Computed values

Calculations on Cs₂MgMnAg₂S₄ [C222] with DFT-HSE06 yield an E_form of -1.06 eV/atom.

Calculations on Ni₈AuInSn₂ [P3m1] (at 16 GPa) with DFT-HSE06 yield a computed E_g of 0.00 eV.

Calculations on antiperovskite Li₃SeH (+1% biaxial strain in the (111) plane) with DFT-PBEsol yield a computed E_g (direct) of 3.864 eV.

Calculations on CuCAsS [R3m] with RPA@r2SCAN yield an E_form of 0.63 eV/atom.

With MACE-MPA-0 (machine-learned potential), we obtain for ordered MgAuAs₀.₅Sb₀.₅ [P3m1] an elastic stiffness c11 of 76.09 GPa, an elastic stiffness c12 of 78.73 GPa, an elastic stiffness c13 of 44.28 GPa, an elastic stiffness c33 of 77.65 GPa and an elastic stiffness c44 of 10.61 GPa.

Calculations on carbon ditelluride [P4₂/mnm] (at 2 GPa) with rVV10 (remark: doubtful) yield a conduction-band effective mass of 0.44 mₑ.

Calculations on Cs₂NaInClF₅ [I4mm] with DFT-r2SCAN yield an E_form of -2.80 eV/atom.

Calculations on Fe₄Pt₅Ni [P4/mmm] (at 1.5 GPa) with DFT-r2SCAN yield a magnetic moment of 1.54 Bohr magnetons per atom.

With r2SCANh, we obtain for C₅H₄N₂O₂ [P2₁/m] a computed E_g of 3.99 eV.

With DFT-PBEsol, we obtain for WCo₅ [P-62m] a magnetic moment of 0.61 Bohr magnetons per atom.

Calculations on ordered Al₀.₅Ga₀.₅Sb₀.₇₅As₀.₂₅ [P3m1] with DFT-r2SCAN yield a volume of 27.5 Å^3/atom.

With HSE06+BSE, we obtain for krypton [Fm-3m] (at 8 GPa) a median ħω of optical transitions of 11.10 eV.

Calculations on Sc₂In₂Sb₃F₃ [C2] with PET-MAD-S 1.6+D3(BJ) (machine-learned potential) yield a lowest ω_opt(Γ) (< 0 if imaginary) of 39.04 cm^-1.

With PET-OMat-S (machine-learned potential), we obtain for WRu₃ [Imm2] an E_form of -0.02 eV/atom.

With MACE-MPA-0 (machine-learned potential), we obtain for MnNi₄ [I4/m] an elastic stiffness c44 of 117.8 GPa, a VRH Poisson's ratio of 0.293, a longitudinal wave velocity of the polycrystalline aggregate of 5.755 km s⁻¹, a transverse wave speed c_T in a polycrystalline solid of 3.116 km s⁻¹ and a θ_D^el of 460.8 K.

With DFT-PBEsol, we obtain for Ba₂BiTaO₆ [C2/m] (+0.75% uniaxial strain along [001]) an onset energy of strong light absorption (abs. coeff. 10/μm) of 3.196 eV, an optical reflectance for 589 nm light of 19.99 %, a n at 589 nm of 2.617, an absorption index k at 589 nm of 0.000, a n at 193 nm of 1.783 and an absorption index k at 193 nm of 1.339.

With SevenNet-l3i5 (machine-learned potential), we obtain for TaSi₃C₂Ge₂ [P-4m2] a volume of 15.2 Å^3/atom.

Calculations on Ag7Sn [Fmmm] with r2SCAN+SOC yield a volume of 18.0 Å^3/atom.

With PET-OMat-S (machine-learned potential), we obtain for Cu₃Rh₂PtNi₂ [Cm] a lowest ω_opt(Γ) (< 0 if imaginary) of 65.98 cm^-1.

Calculations on CsRb₂Ag₃As₂ [R-3m] (-1.5% biaxial strain in the (0001) plane) with DFT-PBEsol yield a volume of 29.1 Å^3/atom.

With DFT-HSE06, we obtain for Ba2ZnAsBi [P21/m] a unit-cell edge length a of 8.002 angstrom, a length of lattice vector b of 4.706 angstrom, a lattice constant c of 10.11 angstrom, a crystal density of 5.681 g/cm³, a mean nearest-neighbor separation of 2.781 angstrom and an angle between the a and c axes of the conventional cell of 106.7 degrees.

With MACE-MPA-0 (machine-learned potential), we obtain for Ni₂CuIn₂ [P-3m1] (+3% biaxial strain in the (0001) plane) a volume of 17.1 Å^3/atom.

With PBEsol+DMFT, we obtain for Mg₂Ti₄CN [P-3m1] (-3% uniaxial strain along [0001]) a maximum dynamically screened moment of a d shell in the paramagnetic state of 0.121 μ_B, a largest instantaneous d-shell magnetic moment of 1.594 μ_B and a quasiparticle mass renormalisation of 1.164.

With PET-OMat-S (machine-learned potential), we obtain for Al₇NAs₆ [R3m] an elastic stiffness c11 of -625.8 GPa, an elastic stiffness c12 of 799.2 GPa, an elastic stiffness c13 of 37.07 GPa, an elastic stiffness c33 of 157.7 GPa and an elastic stiffness c44 of -43.24 GPa.

With DFT-r2SCAN, we obtain for AuCu3-type YSn3 [Pm-3m] a volume of 25.9 Å^3/atom.

With BLYP, we obtain for NaBiPb2O6 [P4mm] (remark: doubtful: it includes the strain energy of another functional's geometry) an E_form of -0.91 eV/atom.

With DFT-HSE06, we obtain for Hg2ZnSeTe2 [P3m1] (at 6 GPa) a computed E_g (direct) of 0.288 eV.

Calculations on WFe₂Pt [I-4m2] with PBEsol+DMFT yield a maximum dynamically screened moment of a d shell in the paramagnetic state of 1.250 μ_B, a largest instantaneous d-shell magnetic moment of 2.101 μ_B and a quasiparticle mass renormalisation of 2.355.

Calculations on WNb₃S₇Te [Pm] with LAK yield a near-Fermi-level density of states (DOS, window half-width ≈ 0.4 eV) of 0.519 states/eV per atom.

With rev-vdW-DF2, we obtain for Bi₃SbTe₆ [R-3m] (R-3m order with 17% unlike pairs) an E_form of -0.20 eV/atom.

With r2SCAN+D3(BJ), we obtain for NbPt3S8 [P-3m1] (+1.2% biaxial strain in the (0001) plane) a volume of 19.1 Å^3/atom.

Calculations on Li₄IrAuIn₂ [P-6m2] with PET-MAD-S 1.6 (machine-learned potential) (remark: without LO-TO splitting) yield a top zone-centre optical mode of 424 cm^-1.